Formula & Symmetry & System & Method & Remark & Result \\
\hline
InCl & Cmcm & - & r²SCAN with spin–orbit coupling & - & intrinsic electrical conductivity divided by the relaxation time at 600 K 0.00010 ×10¹⁸ per Ω m s; intrinsic electrical conductivity divided by the relaxation time at 900 K 0.0077 ×10¹⁸ per Ω m s \\
PrTl & Pm$\bar{3}$m, No. 221 & - & r2SCAN & - & ħω_max 17 meV \\
As$_2$SeS$_2$ & R$\bar{3}$m, No. 166 & - & r²SCAN with spin–orbit coupling & The undoped crystal's own electrons and holes change the coefficient by 10 μV/K or more up to 10¹⁹ per cm³ at 900 K, and the second set's often at heavier doping and lower temperature too. Those values hang on the gap, and on giving electrons and holes the same relaxation time. r2SCAN usually makes a gap too narrow. HSE06 gives these bands a gap of 1.16 eV & S$_a$ (undoped, 600 K) -292 μV K⁻¹; S$_a$ (undoped, 900 K) -183 μV K⁻¹; undoped thermopower at 600 K with ∇T along c 556 μV K⁻¹; undoped thermopower at 900 K with ∇T along c 289 μV K⁻¹ \\
CoB$_4$O$_7$ & Cmcm, No. 63 & at a temperature of 600 K & r²SCAN+U & - & intragrain lattice thermal conductivity along a for a grain size of 100 nm 7.0 W m⁻¹ K⁻¹; intragrain lattice thermal conductivity along b for a grain size of 100 nm 6.8 W m⁻¹ K⁻¹; intragrain lattice thermal conductivity along c for a grain size of 100 nm 8.5 W m⁻¹ K⁻¹ \\
MnSe$_2$O$_5$ & C2/c, No. 15 & - & r²SCAN+U and HSE06 & - & ε(0) 10.0 \\
spinel Hf$_3$N$_4$ & - & - & r2SCAN & - & highest phonon frequency ω$_{max}$ 818 cm-1; average phonon frequency 358 cm-1; Debye temperature Θ$_D$ based on the mean phonon frequency ⟨ω⟩ 686 K; largest gap in the vibrational density of states (VDOS) 47 cm-1; ZPE 66.5 meV per atom; specific heat capacity at constant volume c$_V$ (T = 298 K) 0.224 J/g·K \\
Fe$_3$Al$_2$Si$_3$ & P$\bar{1}$, No. 2 & at a temperature of 300 K & r2SCAN & - & upper cut-off frequency enclosing 50% of the integrated spectral thermal conductivity κ(ω) for 100 nm grains 126 cm-1; upper cut-off frequency enclosing 90% of the integrated spectral thermal conductivity κ(ω) for 100 nm grains 294 cm-1 \\
NbP$_2$Se$_6$ & P1, No. 1 & - & r²SCAN+rVV10 and HSE06 & - & vibrational frequency with the highest IR intensity 443 cm-1; intensity of the strongest infrared line 788 km/mol; total infrared absorption intensity 2890 km/mol; ω$_{LO}$,max 499 cm-1 \\